Simulation summary

## YAgAl4Ge2 (R-3m, No. 166), (11-20) slab, thickness t = 6.3 Å
HSE06 results
remark: doubtful
conduction band minimum below the vacuum level: 3.90 eV

## Fe2Pd3Ni (C2/m), (100) surface, 15.8 Å film
HSE06 results
calculated band gap: 0.00 eV

## La5Pd2Ga (Fmmm, No. 69), neutral Pd interstitial (Pd_i), supercell size: 32 atoms
PBEsol results
D(E) averaged from about 0.4 eV below to about 0.4 eV above E_F: 1.041 states/eV per atom

## ZrAu2Ga (Fm-3m), (110) surface, 4.6 Å film
HSE06 results
D(E) averaged from about 0.2 eV below to about 0.2 eV above E_F: 0.565 states/eV per atom

## In2Te4S (C2/m)
rev-vdW-DF2 results
CBM effective mass: 0.11 mₑ

## RbGeSbBr6 (P312, No. 149), neutral Rb interstitial (Rb_i), supercell size: 27 atoms
DD-RSH-CAM results
total spin moment per cell: 1 μB

## BaSrPdAl (R3m, No. 160), (11-20) slab, thickness t = 6.6 Å
HSE06 results
calculated band gap: 0.00 eV

## NbPt2 (Immm), Pb substituting for Nb, 1 in 9
vdW-DF3-opt1 results
D(E) averaged from about 0.4 eV below to about 0.4 eV above E_F: 0.618 states/eV per atom

## NbCoP (P31m, No. 157)
AM05 results
D(E) averaged from about 0.4 eV below to about 0.4 eV above E_F: 0.783 states/eV per atom

## TiNiSi-type YPdAl, (001) slab, thickness t = 3.8 Å
HSE03 results
remark: doubtful: it includes the strain energy of another functional's geometry
specific surface energy: 1.30 J m⁻²

## Y3Ge2 (P4/mbm, No. 127), (100) slab, thickness t = 3.8 Å
GAM results
calculated band gap: 0.00 eV

## Nb3B2 (P4/mbm), N substituting for B, 1 in 12
r2SCAN results
lattice parameter a: 6.183 Å
lattice parameter c: 3.295 Å
average nearest-neighbor distance at the doped site: 1.793 Å
relative variation of the volume per atom: -0.717 %

## LiBaBi (P63/mmc, No. 194), (11-20) slab, thickness t = 9.9 Å
vdW-DF-cx results
valence band maximum below the vacuum level: 2.66 eV

## Sn3Si2 (Imma, No. 74), neutral Sn on the Si site (SnSi) (site 1 of 2), supercell size: 30 atoms
HSE06 results
D(E) averaged from about 0.4 eV below to about 0.4 eV above E_F: 0.038 states/eV per atom

## β-tellurium trioxide, Pt-on-Te substitution (PtTe), site fraction 1/8
sX-LDA results
total spin moment per cell: 2 μB

## Sr2Au4Ge3Sb (C222, No. 21), Ca-on-Sr substitution (CaSr), site fraction 1/6
PBEsol results
substitution energy E_sub: 0.31 eV

## MgZnSi2P4 (I-4, No. 82), Be-on-Mg substitution (BeMg), site fraction 1/5
r2SCAN results
substitution energy E_sub: 0.45 eV

## silver aluminum telluride (AgAlTe2) (P21/c, No. 14)
PET-OMat-S (machine-learned potential) results
bulk modulus B_0: 33 GPa

## SrCa2Mg9 (R-3m), neutral Sr-on-Mg antisite (site 2 of 3), 48-atom cell, from the pure elements
WC results
remark: doubtful: it includes the strain energy of another functional's geometry
defect formation energy: 0.49 eV

## monoclinic indium germanate, Si-on-Ge substitution (SiGe), 16.7% Si-doped
DSH results
calculated width of the largest electronic gap close to E_F: 5.522 eV
calculated occupied-unoccupied gap: 5.522 eV
experiment: undoped In2Ge2O7 (C2/m): band gap = 4.43 eV

## NiAuIn4 (P4/mmm, No. 123), (101) slab, thickness t = 7.3 Å
PET-OMat-S (machine-learned potential) results
specific surface energy: 0.55 J m⁻²

## Sr4Cu2Al3 (C2/m, No. 12), (110) slab, thickness t = 7.8 Å
r2SCAN results
average nearest-neighbour interatomic distance: 2.739 Å
geometric slab thickness excluding atomic radii: 7.008 Å
minimum interatomic distance: 2.355 Å

## LaY2Sc2 (P4/mbm, No. 127)
r2SCAN results
D(E) averaged from about 0.2 eV below to about 0.2 eV above E_F: 1.331 states/eV per atom

## Ba2ZnNAs (P21/m, No. 11), Cu-on-Zn substitution (CuZn), site fraction 1/8
r2SCAN results
lattice parameter a: 7.168 Å
unit cell dimension b: 4.157 Å
lattice parameter c: 9.231 Å
average nearest-neighbor distance at the doped site: 1.880 Å
relative variation of the volume per atom: -0.286 %

## CZTS (Cu2ZnSnS4) (I-4, No. 82), Ga-on-Cu substitution (GaCu) (site 1 of 2), site fraction 1/10
r2SCAN results
substitution energy E_sub: 1.24 eV

## Co2PdSi2 (P4/mbm, No. 127), (100) slab, thickness t = 6.6 Å
HSE06 results
D(E) averaged from about 0.2 eV below to about 0.2 eV above E_F: 0.276 states/eV per atom
spin polarization ratio near the Fermi energy: -24.32 %
maximum local spin moment: 1.703 μB

## In4AlP3SbAs (Cm, No. 8)
r2SCAN results
E_f: -0.37 eV atom⁻¹

## C14 Laves phase TiCr2, (10-10) slab, thickness t = 8.4 Å
r2SCAN+rVV10 results
E_vac − E_F: 4.09 eV

## Zr3Au2In (P4/mmm, No. 123), Hf-on-Zr substitution (HfZr) (next to 4 Au, 4 In and 4 Zr), site fraction 1/12
MACE-MPA-0 (machine-learned potential) results
substitution energy E_sub: 0.19 eV

## Mg7TiH16 (Fm-3m, No. 225)
r2SCAN results
lattice parameter a: 9.352 Å

## ZrCu2Zn10 (P-1, No. 2), Mg-on-Zn substitution (MgZn) (10-fold site), site fraction 1/20
HSE06 results
substitution energy E_sub: 0.48 eV

## Ti4CoNi (Cmmm, No. 65)
HSE06 results
calculated band gap: 0.00 eV